{"formula": "interstitial oxygen close to the interface of SiO2 with the (11-20) face of 4H-SiC", "case": "0.0 Å into the amorphous SiO2 from interface 1, bonded to 3 Si at charge +2, bonded to 2 Si at charge -2", "xc": "DFT-HSE06", "remark": "one site in one model; the defect moves or rebonds away from this site; this method missed its lab check", "spacing of the (q/q−1) and (q+1/q) charge transition levels, U_eff = ε(q/q−1) − ε(q+1/q), at q = -1 [eV]": -1.60}